RPBE//rev-vdW-DF2 run on the reaction NiCl* + H* → Ni* + HCl* on Ni-terminated δ-Ni2Si(100) (axes b < a < c) (remark: this method puts whole depositions too far uphill) finished: reaction energy with each species adsorbed separately = 1.01 eV
RPBE run on AsH₃ adsorbed on bare θ-TaN(0001), ending in Ta, coverage 1.12 per nm², reacted: split into AsH (on Ta) and 2 × H (on Ta), 2 As-H bonds opened (remark: the surface is metastable, as it has a lower form) finished: minimum As-Ta distance between adsorbate As and surface Ta = 2.65 Å
r²SCAN+rVV10 run on surface-hydroxylated m-HfO₂(1̄11) (2.3 OH_t and 2.3 OH_br per nm²), surface Hf atom (bonded to 7 O; 2.2 Å below the surface's top heavy atom; one of 3 alike) finished: shortest Hf–O bond = 2.07 Å, length of the longest hafnium–oxygen bond = 2.24 Å
transition-state theory on r²SCAN+rVV10 run on pristine W(110), bis(ethylcyclopentadienyl)ruthenium adsorbed on a full inhibitor layer of acetic acid (bound by AcOH → C2H3O2* + ½ H2; 7.4 per nm²), 1.48 nm² cell, gas at 10 Pa (remark: not checked against measurements; with estimated vibrations) finished: log10 of the fractional coverage of physisorbed or chemisorbed intact molecules in equilibrium with the gas at 250 °C, not counting reactions = -9.4
r²SCAN+rVV10 run on a shorted capacitor of polar (Pca21) Hf0.5Zr0.5O2 (001) between W(110) electrodes, 8 cation planes thick, ordered alloy, bcc W strained to fit the film, abrupt single-domain model, polarization counted from cubic fluorite, with La in place of all the outermost cations and 1/2 O removed for each outermost cation at its top interface, polarized away from the top interface (remark: not checked against measurements) finished: P_⊥ (E = 0, mid-film structure, vs. cubic fluorite) = 53.1 μC/cm², D at the film center = 52.2 μC/cm², out-of-plane strain ε_33 at the film's midplane (reference: bulk at the same in-plane lattice) = 0.0 %, mean bulk cation–anion polar displacement along the out-of-plane direction = 0.29 Å
LAK on r²SCAN geometries run on amorphous Ga2O3, H atom (neighbours Ga at 1.64 Å (which has 3 O), Ga at 2.05 Å (3 O); nearest O at 2.56 and 2.73 Å) at an O vacancy holding one H (charge 0; as H on metal; the missing O was bonded to 3 Ga; nearest metals Ga at 1.8 Å, Ga at 2.2 Å, Ga at 2.2 Å, Ga at 3.0 Å and Ga at 3.2 Å) (remark: a learned potential made the glass; this form is never the stable one in HSE06) finished: local s spin magnetization inside the PAW sphere = -0.006 electrons
HSE06 ΔSCF on r²SCAN geometries run on amorphous In-Ga-Zn oxide (In:Ga:Zn = 4:2:3), O atom (neighbours Ga at 1.89 Å (which has 4 O), Ga at 2.11 Å (5 O), In at 2.16 Å (5 O), Zn at 2.17 Å (4 O); 1.68 Å from the defect) at an O vacancy (charge +2; the missing O was bonded to 1 In, 1 Ga and 1 Zn; nearest metals Zn at 2.0 Å, Ga at 2.5 Å, In at 2.5 Å, Zn at 3.2 Å and Ga at 3.6 Å) (remark: not checked against measurements; a learned potential made the glass; without the cell's charged background, about 0.2 eV higher per unit of positive charge) finished: O 1s BE shift vs. mean O BE of the defect-free film = 1.38 eV
PW6B95-D3(BJ)//ωB97X-D3(BJ) run on MoCl₄ + SiHCl₃ → Mo(SiCl₃)Cl₃ + HCl (silylation, gas phase) (remark: not checked against measurements) finished: enthalpy change of the reaction at 298 K = 70.2 kJ mol⁻¹
RPBE//rev-vdW-DF2 run on HCN_ad → CN_ad + H_ad on Al-terminated γ-TiAl (110) finished: E_a from the adsorbed reactant = 1.08 eV, transition-state energy relative to the gas-phase reactant = -0.57 eV
rev-vdW-DF2 run on cleavage of hydrogen from surface-bound CH₃N, with CH₂N and H both staying adsorbed, on TaSi₂(101̄2) terminated by silicon (remark: this method missed its lab check; the surface itself rearranges) finished: E_a from the adsorbed reactant = 1.04 eV
CCSD(T)//ωB97X-D3(BJ) run on gas-phase DEA reaction COI₂ + e⁻ → CI₂ + O⁻ (remark: not checked against measurements) finished: thermochemical reaction threshold ΔE(0 K) = 5.82 eV
DFT (r2SCAN) run on α-Al₂O₃ (R3̄c), Ga replacing Al (Ga_Al), net spin 0 μB at charge 0 and 1 μB at charge -1 (remark: one charge is never the lowest (negative U); such energies were too low in their lab check) finished: vertical optical ionization energy, electron to the conduction band, initial charge state -1 = 2.13 eV, E_em for hole capture at q = -1 (vertical, if radiative) = 5.02 eV